α-cristobalite SiO2(101) slab bearing 4.9 single silanols (≡Si-OH) per square nanometer of surface, band of the O-H stretch of weakly hydrogen-bonded OH bonded to Si (one mode per cell) at the reacting site after the step Zn-O-H* + Hf(NMe2)4 → Zn-O-Hf(NMe2)3* + HNMe2 (earlier: ZnMe2 binds at O-H and loses Me as CH4, then H2O replaces the grafted group's Me with OH, releasing CH4), 1.6 nm² surface cell by rev-vdW-DF2 (remark: the product may have lower forms) => mean length of the bonds involved in the stretch 0.985 Å